Calculated properties

According to LDA, a neutral C vacancy (site 1 of 2) in graphite (C) (P63/mmc) (36-atom cell, from the pure elements) (remark: doubtful: it includes the strain energy of another functional's geometry) has a ΔE$_f$ of 8.18 eV. At the MACE-MPA-0 (machine-learned potential) level, a neutral tin antisite on the germanium site in rhombohedral ordered Sn$_{0.25}$Ge$_{0.125}$Si$_{0.625}$ (R3m) (32-atom supercell, elemental reference states) shows a ΔE$_f$ of 0.16 eV. According to PET-OMat-S (machine-learned potential), a neutral missing nickel atom (next to 4 Ni and 8 Pd) in tetragonal Pd-Ni compound Pd$_2$Ni$_3$ (I4/mmm) (Pd-rich case, periodic cell with 25 atoms) has a ΔE$_f$ of 1.08 eV. At the MACE-MPA-0 (machine-learned potential) level, a neutral missing titanium atom in trigonal hafnium zirconium titanium nitride (Hf$_2$Zr$_3$TiN$_6$) (P3m1) (48-atom supercell, elemental reference states) shows a ΔE$_f$ of 2.94 eV. According to PBE+D3, a neutral missing carbon atom (4-fold site) in orthorhombic SnSi$_2$C$_3$ (Imm2) (30-atom supercell, elemental reference states) (remark: doubtful: it includes the strain energy of another functional's geometry) has a ΔE$_f$ of 1.72 eV. According to GGA-PBE, a neutral aluminum antisite on the indium site (site 3 of 3) in trigonal scandium indium aluminum nitride (ScIn$_3$Al$_2$N$_6$) (P3m1) (36-atom supercell, elemental reference states) has a ΔE$_f$ of -3.16 eV. At the GGA-PBEsol level, a neutral As-on-Ga antisite in InGaNAs (R3m) (28-atom cell, from the pure elements) shows a ΔE$_f$ of 1.88 eV. At the PET-OMat-S (machine-learned potential) level, a neutral gallium antisite on the selenium site in a sheet of gallium selenide (Se-rich case, periodic cell with 36 atoms) shows a ΔE$_f$ of 3.99 eV. According to GGA-PBE, a neutral missing iridium atom in orthorhombic titanium iridium oxide (TiIrO$_4$) (Cmmm) (24-atom supercell, elemental reference states) has a ΔE$_f$ of 3.02 eV. According to PET-MAD-S 1.6 (machine-learned potential), a neutral silicon antisite on the tellurium site in a sheet of silicon ditelluride (Te-rich case, periodic cell with 36 atoms) has a ΔE$_f$ of 0.28 eV. According to optB88-vdW, neutral interstitial phosphorus in trigonal In$_2$GaB$_3$N$_3$P$_3$ (P31m) (36-atom supercell, elemental reference states) (remark: doubtful: it includes the strain energy of another functional's geometry) has a ΔE$_f$ of 4.37 eV. At the GGA-PBEsol level, a neutral missing chlorine atom in a sheet of aluminum chloride (Al-rich case, periodic cell with 32 atoms) shows a ΔE$_f$ of 1.83 eV. According to r²SCAN, a neutral zirconium antisite on the titanium site in trigonal zirconium titanium nitride (ZrTi$_2$N$_3$) (P$\bar{3}$m1) (24-atom supercell, elemental reference states) (remark: doubtful: it includes the strain energy of another functional's geometry) has a ΔE$_f$ of 0.16 eV. At the LDA level, a neutral missing hafnium atom in orthorhombic hafnium aluminum titanium carbide (Hf$_2$AlTiC$_4$) (Pmmm) (32-atom supercell, elemental reference states) shows a ΔE$_f$ of 9.34 eV. According to LDA, a neutral Te vacancy (next to 1 Cd and 3 Hg) in Cd3HgSe2Te2 (P3m1) (32-atom cell, from the pure elements) (remark: doubtful: it includes the strain energy of another functional's geometry) has a ΔE$_f$ of 2.34 eV. At the GGA-PBE level, a neutral hydrogen interstitial defect in rhombohedral tin silicide (SnSi$_{11}$) (R3) (Si-rich case, periodic cell with 24 atoms) (remark: doubtful: it includes the strain energy of another functional's geometry) shows a ΔE$_f$ of 1.39 eV. At the GGA-PBEsol level, neutral interstitial silicon in monoclinic ordered Ge$_{0.2}$Si$_{0.8}$ (C2) (Ge-rich case, periodic cell with 30 atoms) shows a ΔE$_f$ of 3.36 eV. According to MACE-MPA-0+D3(BJ) (machine-learned potential), a neutral missing strontium atom in orthorhombic strontium titanate (Amm2) (30-atom supercell, elemental reference states) has a ΔE$_f$ of 8.84 eV. According to r²SCAN, a neutral oxygen interstitial defect in tetragonal silicon (I4$_1$/amd) (referenced to the elemental phases, 32 atoms per supercell, biaxial ε$_∥$ = +1% in (001)) (remark: doubtful: it includes the strain energy of another functional's geometry) has a ΔE$_f$ of -2.84 eV. At the PET-OMat-S (machine-learned potential) level, a neutral Au-on-Sn antisite in Au2InSnSb2 (R3m) (24-atom cell, from the pure elements) shows a ΔE$_f$ of 0.03 eV. According to SevenNet-l3i5 (machine-learned potential), a neutral As vacancy (next to 1 Al and 3 Ga) in InGaAlAs3 (P3m1) (24-atom cell, from the pure elements) has a ΔE$_f$ of 2.95 eV. According to r²SCAN, a neutral missing hafnium atom (next to 2 C and 4 N) in tetragonal Hf$_3$ZrC$_2$N$_2$ (I4/mmm) (32-atom supercell, elemental reference states) has a ΔE$_f$ of 4.54 eV. At the r²SCAN level, a neutral Nb-on-Ti antisite (site 1 of 2) in Ti2NbTa2C5 (Cm) (30-atom cell, from the pure elements) (remark: doubtful: it includes the strain energy of another functional's geometry) shows a ΔE$_f$ of 0.88 eV. At the MACE-MPA-0+D3(BJ) (machine-learned potential) level, a neutral Mg-on-Sn antisite in MgCu2SnTe4 (I-4) (32-atom cell, from the pure elements) shows a ΔE$_f$ of -0.41 eV.